GaFeY (Imma)
functional: DFT-r2SCAN
remark: the magnetic order is undecided
magnetic moment: 0.00 Bohr magnetons per atom

SrCa3V4O12 (Pm)
functional: r2SCAN+U
magnetic moment: 0.00 Bohr magnetons per atom

rock-salt mercury polonide
functional: r2SCAN+rVV10
magnetic moment: 0.00 Bohr magnetons per atom

Y4C7 (P21/c)
functional: r2SCANh
magnetic moment: 0.00 Bohr magnetons per atom

In31PSe32S16 (Cm)
functional: HSEsol
magnetic moment: 0.00 Bohr magnetons per atom

PtNb8Ta7C16 (P-1)
functional: DFT-r2SCAN
magnetic moment: 0.00 Bohr magnetons per atom

Ti3P-type Nb3Si (P42/n)
functional: DFT-r2SCAN
magnetic moment: 0.00 Bohr magnetons per atom

Cu12SbO16P3 (P3m1)
functional: r2SCANh
magnetic moment: 0.00 Bohr magnetons per atom

GaHf6Sb2 (P-62m)
functional: DFT-r2SCAN
magnetic moment: 0.00 Bohr magnetons per atom

Co7Fe9 (Pm-3m)
functional: DFT-r2SCAN
magnetic moment: 2.41 Bohr magnetons per atom

ReTa8Ga7F48 (P1)
functional: DFT-r2SCAN
remark: the magnetic order is undecided
magnetic moment: 0.06 Bohr magnetons per atom

Be2SrAs2 (I4/mmm)
functional: r2SCAN+rVV10
magnetic moment: 0.00 Bohr magnetons per atom

In5Lu6LaO18 (Cm)
functional: r2SCANh
magnetic moment: 0.00 Bohr magnetons per atom

SnSiO3 (P2/c)
functional: DFT-r2SCAN
magnetic moment: 0.00 Bohr magnetons per atom

Rh2Ge (Pnma)
functional: OFR2
magnetic moment: 0.00 Bohr magnetons per atom

MnCa16Si7O32 (P1)
functional: DFT-r2SCAN
remark: the magnetic order is undecided
magnetic moment: 0.05 Bohr magnetons per atom

CoPb15S48 (Cm)
functional: r2SCAN+rVV10
magnetic moment: 0.00 Bohr magnetons per atom

Zn2PtTi (Fm-3m)
functional: DFT (LDA)
magnetic moment: 0.00 Bohr magnetons per atom

Sc2SbTe (R-3m)
functional: r2SCAN+rVV10
magnetic moment: 0.00 Bohr magnetons per atom

Ba2MgSi2O7 (P-421m)
functional: DFT-r2SCAN
magnetic moment: 0.00 Bohr magnetons per atom

AlPtSc (Pnma)
functional: DFT-r2SCAN
magnetic moment: 0.00 Bohr magnetons per atom

CdSmCsTe3 (Cmcm)
functional: HSE06+D3
remark: 4f moments left out
magnetic moment: 0.00 Bohr magnetons per atom

Ir3Te8 (R-3)
functional: DFT-r2SCAN
magnetic moment: 0.00 Bohr magnetons per atom

Ir2Ti2Ca (I4/mmm)
functional: r2SCAN+rVV10
magnetic moment: 0.00 Bohr magnetons per atom